Simulation summary

crystal	symmetry	system	functional	remark	result
tetragonal Cl2CrF4La	I4/mmm	(001)-plane biaxial strain: +1%	LDA	-	largest spin moment on one atom 2.960 μB
BaFe4O7	P63/m	+2.25% uniaxial strain along [1-100]	r2SCAN	not the ground state	largest spin moment on one atom 4.099 μB; energy relative to the unstrained cell 2.681 meV/atom; uniaxial stress, positive in tension 2.793 GPa
monoclinic CrNa2ScSe4	P2/m	magnetic configuration: parallel	PBEsol	-	largest spin moment on one atom 2.931 μB
trigonal CrCs2H6Li	P-3m1	ferromagnetic (0001) planes stacked antiferromagnetically	r2SCAN	-	largest spin moment on one atom 3.017 μB; energy relative to the ferromagnetic start -0.52 meV per Cr atom